Simulation summary

## gas-phase reaction HBr → Br + H
r²SCAN+rVV10//PBE0-D3(BJ) results
remark: not checked against measurements
enthalpy change for the reaction at 298 K: 360.9 kJ mol⁻¹

## gas-phase reaction CHCCHCO → CHCCH + CO
rev-vdW-DF2//PBE0-D3(BJ) results
remark: not checked against measurements
enthalpy change for the reaction at 298 K: 243.2 kJ mol⁻¹